r²SCAN gives silver at the Σ5 (210)[001] symmetric tilt grain boundary in bcc tungsten (W-site substitution at the site of greatest compression, GB area per solute 0.90 nm²) (remark: this method missed its lab check) an E_seg vs. substitutional solute in bulk W (E_seg < 0: segregation favored) of -0.77 eV.